Simulation summary

K4Ce3O7(O2) [Cm, No. 8] / HSE06 / calculated smallest direct gap 3.32 eV / calculated band gap including spin-orbit coupling 3.18 eV
MgGeSeCl2 [P3m1, No. 156] / r2SCAN / bulk modulus B 15 GPa
Ni2Zn3Sn2 [P6_3/mmc, No. 194] / r2SCAN / average volume per atom 17.4 A^3/atom
Ba4Al6O13 [I-43m, No. 217] / r2SCAN, with faces that a learned potential relaxed and DFT didn't / 5 nm particle formation energy from slabs optimized with a machine learning potential rather than DFT -3.082 eV per atom
NdTm3S6 [P2_1/m, No. 11] / r2SCAN / average volume per atom 22.9 A^3/atom
Sc4ZrN5 [Immm], (010) surface / the study of adsorption in BEEF-vdW (on RPBE's structures) / Bayesian error estimate σ for the adsorption energy of oxygen (BEEF-vdW) 0.45 eV
KCa6O6(O2) [P-1, No. 2] / r2SCAN (remark: the magnetic order is undecided) / maximum local magnetic moment 0.32 Bohr magnetons / saturation magnetization 0.05 T / energetic preference for ferromagnetism over the lowest-lying alternative ordering 0.0 meV per magnetic atom
Rb2Ti2O5 [P-43m] / r2SCAN / calculated band gap Eg 3.94 eV